DFT results

[LAK] In4 Ni1 (I4/mmm, No. 139) (remark: doubtful: it includes the strain energy of another functional's geometry): E_f = 0.05 eV/atom
[GGA-PBEsol] As1 Li3 Se4 (P-43m, No. 215): E_f = -0.62 eV/atom